## 4H-SiC (P6<sub>3</sub>mc, No. 186), Au-on-C substitution (AuC), at the 2b Wyckoff position with 4 Si nearest neighbours, average distance 1.88 Å
DFT-HSE06 results
full width at half maximum of the emission band at 300 K for hole capture at charge +1: 0.37 eV

## YAl3N4 (Cm), Ru on Y's site, an ordered alloy
DFT-HSE06 results
full width at half maximum of the emission band at 300 K for hole capture at charge 0: 0.55 eV

## cubic diamond (C), substitutional Sn dopant (SnC)
DFT-HSE06 results
remark: not converged with the cell's size
photoluminescence linewidth at 300 K for recombination of a conduction-band electron with the defect in charge state +1: 0.37 eV

## wurtzite BeO (P63mc), P on O's site
DD-RSH-CAM results
remark: this method missed its lab check on levels
photoluminescence linewidth at 300 K for recombination of a conduction-band electron with the defect in charge state 0: 0.88 eV

## zinc-blende AlAs (F-43m), Ir on Al's site
DD-RSH-CAM results
photoluminescence linewidth at 300 K for recombination of a conduction-band electron with the defect in charge state +1: 0.30 eV

## monoclinic ZrO2 (P21/c), interstitial Cr
DFT-HSE06 results
remark: a lower state may be missing; this method missed its lab check on levels
photoluminescence linewidth at 300 K for recombination of a conduction-band electron with the defect in charge state +3: 0.78 eV

## rhombohedral BaTiO3 (R3m), interstitial Al
DFT-HSE06 results
remark: a lower state may be missing; this method missed its lab check on levels
full width at half maximum of the emission band at 300 K for hole capture at charge +2: 0.74 eV

## In<sub>3</sub>AlAs<sub>4</sub> (P-43m, No. 215), Fe-on-Al substitution (FeAl), alloy with an ordered atomic arrangement
DD-RSH-CAM results
remark: this method missed its lab check on levels
photoluminescence linewidth at 300 K for recombination of a conduction-band electron with the defect in charge state 0: 0.21 eV

## c-BN, Ru-on-B substitution (RuB)
DD-RSH-CAM results
full width at half maximum of the emission band at 300 K for hole capture at charge 0: 0.65 eV

## cubic SrTiO3 (Pm-3m), Y on Sr's site
DD-RSH-CAM results
remark: this method missed its lab check on levels
full width at half maximum of the emission band at 300 K for hole capture at charge 0: 0.65 eV

## B-Ta2O5 (C2/c), In on Ta's site
DD-RSH-CAM results
photoluminescence linewidth at 300 K for recombination of a conduction-band electron with the defect in charge state -1: 0.83 eV

## rutile MgF2 (P42/mnm), Si on F's site
DD-RSH-CAM results
remark: a charge may not be stable
full width at half maximum of the emission band at 300 K for hole capture at charge +2: 1.08 eV